Calculated properties

compound & symmetry & system & method & formation energy per atom [eV/atom] & experiment \\
\hline
SnS & No. 14 & NM calculation & r2SCAN+rVV10 & -0.50 & SnS (herzenbergite, Pnma): formation enthalpy -24 kcal/mol, or -0.52 eV/atom \\
L10 PtZn & - & - & PBEsol & -0.57 & - \\
YCo & No. 221 & - & r2SCAN & -0.09 & - \\
Hg3Ga2S6 & No. 5 & - & r2SCAN & -0.49 & - \\
Sc2MgC & No. 166 & - & r2SCAN & -0.45 & - \\
Cu2MgSiTe4 & I-4 & - & r2SCAN+rVV10 & -0.30 & - \\
ScGaS3 & No. 160 & - & r2SCAN+rVV10 & -1.50 & - \\
CaBe2As2 & No. 62 & - & r2SCAN+rVV10 & -0.73 & - \\
Cs2Sc4O7 & No. 14 & - & r2SCAN & -3.27 & - \\
CrIrWO6 & No. 102 & - & r2SCAN+U & -1.84 & - \\
CdBeS2 & No. 92 & - & r2SCAN+rVV10 & -0.93 & - \\
La3O3(O2)2 & Cm & - & r2SCAN & -2.73 & - \\
MnCo2Si2 & P-3m1 & - & r2SCAN & -0.31 & - \\
ThRh2Ge2 & No. 139 & - & HSE06 & -1.09 & - \\
Na3LiO2 & No. 72 & - & r2SCAN & -1.45 & - \\
ScZrFeAl3 & R3m & - & r2SCAN & -0.47 & - \\
Mn4Ni6CuGe6 & No. 229 & - & r2SCAN & -0.22 & - \\
Zr12Si8SeS3 & P21/m & - & r2SCAN & -1.21 & - \\
Zr11N12 & No. 164 & - & PBEsol & -1.81 & - \\
Ca2U2O7 & Fd-3m & - & r2SCAN & -3.47 & - \\
K8Ba3HgIr4O16 & C2 & - & r2SCANh & -1.53 & - \\
SrHf2(CN2)5 & No. 47 & - & r2SCAN & -0.66 & - \\
IrAsTe & No. 198 & - & r2SCAN+rVV10 & -0.51 & - \\
RhTlInPb & No. 20 & - & r2SCAN & -0.15 & - \\